DFT results

DD-PBE0 on HSE06 geometries run on wurtzite GaN [P63mc], Mn on Ga's site next to Zn on Ga's site, charge 0, spin 3/2, about Cs symmetry, nucleus: Mn with 4 N at 1.81 to 1.94 Å, part of the defect and with the most spin (remark: transition-metal guests' couplings missed their lab check; the orbital term is left out, and may be large) finished: A_iso(⁵⁵Mn) = -91.5 MHz, ⁵⁵Mn dipolar HFC constant (A∥ − A_iso)/2 = -41.2 MHz